Calculated properties

We ran evGW0@r²SCAN on nitrogen at the selenium position in AgIn5S4Se4 (P-42m) (site fraction 1/8) (remark: doubtful: the step to a band edge, which was taken from another method's bands, may not hold here) and found that its computed widest band gap in the vicinity of the Fermi level is 0.860 eV and its computed energy gap between occupied and unoccupied states is 0.860 eV.
When P substituting for Mg in MgO2 (Pa-3) (1 in 8) is calculated with GAM, the energy of substitution is 4.30 eV.
We ran SCAN on V6TeSe (Pm-3) (remark: doubtful: it includes the strain energy of another functional's geometry) and found that its formation energy per atom is -0.23 eV per atom.
When Cs2Cu2SSe (Amm2) is calculated with DFT-PBEsol, the formation energy per atom is -0.73 eV per atom.
When ZrCo4P2 (P4_2/mnm) is calculated with PET-OMat-S (machine-learned potential), the minimum optical phonon frequency ω_min at the Γ point (imaginary modes negative) is 121.4 cm-1.
We ran hybrid DFT (HSE06) on hafnium at the niobium position in Ti4NbAl11 (P4mm) (site fraction 1/4) and found that its average DOS within approximately ±0.4 eV of the Fermi level is 0.314 states/eV per atom.
We ran DFT (r2SCAN) on CrB-type MnB(001) (t_film = 8.8 Å) and found that its magnetic moment per atom is 1.14 Bohr magnetons per atom.
When a neutral missing nickel atom (3-fold site) in Ti4NbNi3Ge4 (Pm) (calculated in a cell of 24 atoms) is calculated with AM05, the average DOS within approximately ±0.4 eV of the Fermi level is 0.745 states/eV per atom.
We ran mBEEF on SrPt2As2(010) (P2_1/c) (t_film = 4.5 Å) and found that its average DOS within approximately ±0.4 eV of the Fermi level is 0.418 states/eV per atom.
When an isolated sheet of HRhS2 (Pmn2_1) (2 layers thick) is calculated with DFT (LDA), the cleavage energy E_cl is 0.37 J/m^2.
We ran HSEsol on Cd3Hg2Se5(11-20) (R3m) (t_film = 8.6 Å) and found that its ionisation energy is 6.08 eV.
We ran HISS on Mg3Gd2Ni2 (Cmmm) and found that its magnetic moment per atom is 2.10 Bohr magnetons per atom.
When Pb3S2Se(010) (P2_1/m) (t_film = 6.3 Å) is calculated with TASK, the EA is 3.00 eV.
When Co2CuAg3Al4 (Amm2) is calculated with DFT-PBEsol, the magnetic moment per atom is 0.33 Bohr magnetons per atom.
We ran hybrid DFT (HSE06) on sodium at the zirconium position in ZrTiIr2Co2Zn2 (P-4m2) (site fraction 1/4) and found that its average DOS within approximately ±0.4 eV of the Fermi level is 0.274 states/eV per atom.
We ran hybrid DFT (HSE06) on Ga3Al2N2P3(010) (Cm) (t_film = 7.1 Å) and found that its average nearest-neighbor distance is 2.008 angstrom, its separation of the film's two opposite outermost atomic planes is 6.235 angstrom and its shortest interatomic distance is 1.803 angstrom.
When rhodium at the zinc position in B1 ZnO (site fraction 1/16) is calculated with vdW-DF-cx (remark: doubtful), the computed widest band gap in the vicinity of the Fermi level is 0.524 eV. In the lab, undoped ZnO (wurtzite, P63mc) shows a band gap of 3.37 eV (bulk).
When MgLaZnIn2(100) (I-4m2) (t_film = 4.5 Å) is calculated with r²SCAN+rVV10, the average DOS within approximately ±0.2 eV of the Fermi level is 0.567 states/eV per atom.
We ran hybrid DFT (HSE06) on Ca2Pd2Cu(100) (Fdd2) (t_film = 7.2 Å) and found that its average DOS within approximately ±0.2 eV of the Fermi level is 0.327 states/eV per atom.
We ran MS1 on molybdenum at the vanadium position in kagome-staircase Ni3V2O8 (site fraction 1/4) and found that its net μ_spin per cell is 11 μ_B and its highest spin magnetic moment among all atomic sites is 1.647 μ_B.
We ran hybrid DFT (HSE06) on rhenium at the germanium position in MgLa2GeO6 (R-3) (site fraction 1/4) and found that its lattice constant a is 5.548 angstrom, its lattice parameter c is 13.37 angstrom, its average distance from the dopant site to its 6 nearest neighbors is 2.000 angstrom and its per-atom volume change ΔV/V_0 is 1.761 %.
When HfTi4NbN6 (P3m1) is calculated with DFT (r2SCAN), the lattice constant a is 3.049 angstrom and the lattice parameter c is 14.99 angstrom.
We ran HISS on the (010) surface of ZnWO4 (P21/c) (4.7 Å film) and found that its ionisation energy is 8.87 eV.
When Ag2Al2SSe3 (C2) is calculated with PET-OMat-S (machine-learned potential), the bulk modulus is 54 GPa.